{"compound": "beta-silicon nitride", "system": "carbon-hafnium pair (C_{Si}–Hf_{Si}), charge +1, spin 1/2, about C1 symmetry, nucleus: N with 3 Si at 1.74 to 1.75 Å, 2.89 Å from the atom with the most spin", "method": "HSE", "¹⁴N A-tensor eigenvalue of smallest magnitude [MHz]": 1.52, "¹⁴N HFC principal value A_ii (second largest in magnitude) [MHz]": 1.53, "¹⁴N hyperfine A-tensor eigenvalue with the largest absolute value [MHz]": 9.74, "core contribution to A_iso(¹⁴N) [MHz]": -2.55}
{"compound": "the reaction HfCl4* + SiCl3* → HfCl3* + SiCl4* on Si-terminated HfSi(210) (axes b < c < a)", "method": "RPBE//rev-vdW-DF2", "remark": "this method puts whole depositions too far uphill", "energy change of the surface reaction, each species adsorbed on its own [eV]": 1.63}
{"compound": "clean anatase TiO2(001)", "system": "etch step COF2(g) → COF (on 1 O and 1 Ti) + F (on 1 Ti) (COF2 breaking its C-F bond), 1.28 nm² slab cell", "method": "ωB97M-V//r²SCAN+rVV10", "remark": "not checked against measurements; a barrierless path may exist; a higher saddle may lie on the way; the path starts from an adduct; the saddle covers only a later part of the step; the saddle covers only part of the step; the surface is metastable, as it has a lower form", "reverse barrier [eV]": 1.06}
{"compound": "amorphous indium gallium zinc oxide with an atomic ratio of In:Ga:Zn = 1:4:1", "system": "Ga atom (with a share of the trapped electrons; neighbours O at 1.88, 1.92 and 1.94 Å; nearest metal Ga at 2.56 Å; 1.84 Å from the defect) at an O vacancy holding one H (charge -1; as H on metal; the missing O was bonded to 3 Ga and 1 Zn; nearest metals Ga at 1.5 Å, Ga at 1.8 Å, Zn at 2.2 Å, Ga at 2.4 Å and Zn at 3.4 Å)", "method": "HSE06 ΔSCF on r²SCAN geometries", "remark": "not checked against measurements; a learned potential made the glass; it may ionize in a larger cell; metals trap two of the electrons, and in HSE06 such forms are almost never as stable as charge +1; without the cell's charged background, about 0.2 eV higher per unit of positive charge", "Ga 2p chemical shift in binding energy, referenced to the average of all Ga sites in the defect-free film [eV]": -0.94}
{"compound": "argutite (germanium dioxide)", "system": "nitrogen-nitrogen pair (N_{O}–N_{O}), charge +1, spin 1/2, about C1 symmetry, nucleus: N with 1 N at 1.44 Å and 2 Ge at 1.92 to 1.93 Å, part of the defect and with the most spin", "method": "r²SCAN on HSE06 geometries", "remark": "this charge is never the stable one; in a test radical the isotropic part was over 25% off the all-electron value", "¹⁴N Fermi contact hyperfine constant [MHz]": 59.0, "dipolar hyperfine coupling T of ¹⁴N (A∥ = A_iso + 2T) [MHz]": 37.1}
{"compound": "hafnium nitride", "space_group": "Fm-3m", "system": "self-supporting film (orientation (110), thickness 0.48 nm), 3-monolayer film, J ∥ [1-10], 300 K", "method": "RPBE on rescaled r²SCAN geometries", "remark": "not checked against measurements", "G_ball/W [G₀/nm]": 6.70, "Sharvin conductance per unit area [×10¹⁵ S/m²]": 1.08, "per-area ballistic conductance ratio (G/A)/(G/A)_bulk": 0.951, "conductivity normalised by its bulk value at the same constant τ": 0.526, "ratio of majority-spin to total ballistic conductance [%]": 65}
{"compound": "Ge-Ge scission by HF2⁻(aq) (Ge model cluster: GeH2(GeH3)-GeH3)", "system": "extra explicit H2O: 6, etchant: 1 mol/L, pathway: direct, no adduct", "method": "PBE0-D3(BJ)/SMD//B3LYP-D4", "remark": "this method missed its lab check; rough, as its top isn't a saddle; ωB97M-V's barriers for Ge and SiGe are far above those from measured etch rates", "Gibbs energy of activation at 25 °C taken as the largest increase from the reactants or any preceding minimum [kJ/mol]": 155.9, "per-bond log10 TST rate (rate in s⁻¹) for 1 M etchant at T = 25 °C": -14.5}
{"compound": "α-alumina", "system": "gallium-copper pair (Ga_{Al}–Cu_{i}), charge +3, spin 1, about C1 symmetry, nucleus: O with 1 Cu at 1.92 Å and 4 Al at 1.92 to 2.12 Å, 1.92 Å from the atom with the most spin", "method": "PBEsol on HSE06 geometries", "¹⁷O Fermi contact term [MHz]": -14.9, "anisotropic part b of the ¹⁷O hyperfine interaction (A∥ = a_iso + 2b) [MHz]": -14.6, "¹⁷O nuclear quadrupole coupling e²Qq/h [MHz]": -3.43, "N↑ − N↓ in the atom's Voronoi cell [electrons]": 0.164}
{"compound": "Pt(111) with subsurface interstitial N", "system": "5 N* per cell, areal density 10.6 nm⁻², weakest-binding one moved to its minimum-energy site 2.15–4.3 Å under the surface, other N* staying adsorbed", "method": "rev-vdW-DF2", "signed vertical distance of N above the clean slab's top atoms [angstrom]": -3.76, "N–Pt NN distance [angstrom]": 1.94, "shortest distance from this nitrogen atom to another nitrogen atom of the layer [angstrom]": 5.49, "q_Bader(N) [e]": -0.62}
{"compound": "WOCl4 on unpassivated CoSi2(111), Si-Co-Si trilayer-terminated", "system": "coverage 0.91 × 10¹⁴ cm⁻², molecular state", "method": "r²SCAN+rVV10", "remark": "partly dissociated, with a bond stretched by over 18%; at best metastable, as a reacted form is lower in r2SCAN+rVV10", "shortest bond length between an W atom of the adsorbate and an Co atom of the surface [angstrom]": 2.72, "shortest bond length between an W atom of the adsorbate and an Si atom of the surface [angstrom]": 2.52, "shortest bond length between an Cl atom of the adsorbate and an Si atom of the surface [angstrom]": 2.27, "shortest bond length between an Cl atom of the adsorbate and an Co atom of the surface [angstrom]": 2.34, "shortest bond length between an O atom of the adsorbate and an Si atom of the surface [angstrom]": 1.72, "largest change in W-Cl bond length on adsorption [angstrom]": 0.561}
{"compound": "titanium monosilicide", "space_group": "Pnma", "system": "nickel diffusing interstitially, setting with b shortest and a longest", "method": "PBEsol on r²SCAN geometries", "remark": "not checked against measurements", "diffusion barrier along [010] [eV]": 2.05, "migration energy for three-dimensional diffusion [eV]": 2.28, "highest saddle-point energy along the Ni diffusion path relative to bulk Ni [eV]": 3.38}
{"compound": "rhodium silicide", "space_group": "Pnma", "system": "vacancy-assisted magnesium migration, substitutional on the Si site, paired with a Si vacancy, b < a < c setting", "method": "r²SCAN", "Bader charge of Mg in the lowest-energy configuration [e]": 1.58, "magnetic moment of Mg in the lowest-energy state [Bohr magnetons]": 0, "ground-state relaxation volume [Å3]": 0.9, "minimum Mg-Rh distance in the ground state [angstrom]": 2.54, "minimum Mg-Si distance in the ground state [angstrom]": 2.65}
{"compound": "4H-SiC(0001) slab whose top-layer Si atoms are each capped with a single H", "system": "etch step (*C)3Si• + NF3(g) → (*C)3SiF + NF2(g) (the dangling bond taking F from NF3), A_cell = 0.98 nm²", "method": "transition-state theory on HSE06-D3(BJ)//r²SCAN+rVV10", "remark": "this method missed its lab check on barriers; on the hexagonally stacked one of this polytype's two terraces; semilocal DFT tends to lower or remove radicals' barriers", "log₁₀ of the barrier-crossing rate (s⁻¹ per free site) from the gas phase at 25 °C and 1 Torr": 0.7, "log₁₀ of the barrier-crossing rate (s⁻¹ per free site) from the gas phase at 250 °C and 1 Torr": 1.7, "log₁₀ of the barrier-crossing rate (s⁻¹ per free site) from the gas phase at 600 °C and 1 Torr": 2.4, "log₁₀[k(25 °C)/s⁻¹] for reaction from the adsorbed complex": 9.1}
{"compound": "beta-Ga2O3", "space_group": "C2/m", "system": "Ca on Ga's site next to Fe on Ga's site, charge -1, spin 5/2, on the Ga site with 6 O at a mean 2.00 Å and the Ga site with 6 O at a mean 2.00 Å, about C1 symmetry, nucleus: O with 3 Ga at 1.85 to 2.11 Å and 1 Fe at 2.08 Å, 2.08 Å from the atom with the most spin", "method": "r²SCAN on HSE06 geometries", "remark": "in a test radical the isotropic part was over 25% off the all-electron value", "¹⁷O Fermi contact term [MHz]": -11.1, "anisotropic part b of the ¹⁷O hyperfine interaction (A∥ = a_iso + 2b) [MHz]": -3.12}
{"compound": "ditantalum nitride", "space_group": "P-31m", "system": "platinum at the nitrogen position, lowest-energy inequivalent site", "method": "r²SCAN", "remark": "not checked against measurements", "solution energy of Pt relative to bulk Pt and N2 [eV]": 7.31}
{"compound": "amorphous indium gallium zinc oxide with an atomic ratio of In:Ga:Zn = 2:3:1", "system": "Zn atom (bonded to 5 O; 3.78 Å from the defect) at an O vacancy (charge 0; the missing O was bonded to 1 In and 2 Ga; nearest metals Ga at 1.6 Å, In at 1.7 Å, Ga at 2.2 Å, Zn at 2.9 Å and In at 3.1 Å)", "method": "r²SCAN", "remark": "not checked against measurements; a learned potential made the glass; with the core hole its sign may differ", "initial-state Zn 1s core-level binding energy shift relative to the Zn average in the defect-free film [eV]": -0.28, "initial-state Zn 1s core-level shift (CLS) from the same atom's binding energy in the pristine structure [eV]": -0.04}